First-principles data

| Crystal | Symmetry | Theory | Result |
|---|---|---|---|
| orthorhombic Sr2AuSn6 | Amm2 | r2SCAN meta-GGA | NN Au–Sn separation 2.67 Å; shortest Sn–Sn bond length 2.84 Å; NN Sr–Sn separation 3.41 Å; NN Sr–Au separation 3.49 Å |
| rhombohedral YAu2Al | R-3m | r2SCAN meta-GGA | NN Au–Al separation 2.69 Å; NN Y–Au separation 3.04 Å |
| tetragonal Cu4ZrTe4 | I-42m | r2SCAN+rVV10 | NN Cu–Te separation 2.59 Å; NN Zr–Te separation 2.74 Å |
| BaAg2GaTe4 | I-42m | r2SCAN+rVV10 | NN Ga–Te separation 2.61 Å; NN Ag–Te separation 2.83 Å; NN Ba–Te separation 3.53 Å |
| orthorhombic Hf3Ru4P4 | Immm | r2SCAN meta-GGA | NN Ru–P separation 2.27 Å; NN Hf–P separation 2.77 Å |
| orthorhombic RbYbSiS4 | P2_12_12_1 | r2SCAN+rVV10 | NN Si–S separation 2.10 Å; NN Yb–S separation 2.73 Å; NN Rb–S separation 3.25 Å |
| monoclinic CsKTiSe3 | C2/m | r2SCAN+rVV10 | NN Ti–Se separation 2.32 Å; NN K–Se separation 3.26 Å; NN Cs–Se separation 3.61 Å |
| trigonal RbNaCdSe2 | P3m1 | r2SCAN+rVV10 | NN Cd–Se separation 2.64 Å; NN Na–Se separation 2.73 Å; NN Rb–Se separation 3.43 Å |